First-principles data

With hybrid DFT (HSE06), we obtain for a N substitutional on O paired with an Al substitutional on In in bixbyite indium sesquioxide (charge 0, spin 1/2, on the In site with 6 O at a mean 2.18 Å, about C1 symmetry, nucleus: In with 1 N at 2.16 Å and 5 O at 2.16 to 2.24 Å, 2.16 Å from the atom with the most spin) (remark: the isotropic part lacks core polarization) an A(¹¹⁵In) principal value (smallest in magnitude) of -199 MHz, an indium-115 hyperfine tensor eigenvalue with the second-largest absolute value of -201 MHz and a largest-magnitude principal value of the ¹¹⁵In hyperfine tensor of -205 MHz.
With hybrid DFT (HSE06), we obtain for a Mg substitutional on Zn paired with a Li substitutional on Zn in InGaZnO4 (indium gallium zinc oxide) (space group P2/m) (Ga and Zn ordered in rows, charge +1, spin 1, about Cs symmetry, nucleus: In with 6 O at 2.15 to 2.26 Å, 3.1 Å from the atom with the most spin, mean of 2 alike) (remark: the isotropic part lacks core polarization) an A(¹¹⁵In) principal value (smallest in magnitude) of -13.6 MHz, an indium-115 hyperfine tensor eigenvalue with the second-largest absolute value of -14.0 MHz and a largest-magnitude principal value of the ¹¹⁵In hyperfine tensor of -14.9 MHz.
Calculations on an In substitutional on Hf in ferroelectric orthorhombic hafnium dioxide (charge +1, spin 1, about C1 symmetry, nucleus: In with 7 O at 2.06 to 2.44 Å, part of the defect, 2.33 Å from the atom with the most spin) with hybrid DFT (HSE06) (remark: a lower, rearranged state exists; the electron may be partly the host's own; the isotropic part lacks core polarization) yield an A(¹¹⁵In) principal value (smallest in magnitude) of -82.6 MHz, an indium-115 hyperfine tensor eigenvalue with the second-largest absolute value of -85.5 MHz and a largest-magnitude principal value of the ¹¹⁵In hyperfine tensor of -86.2 MHz.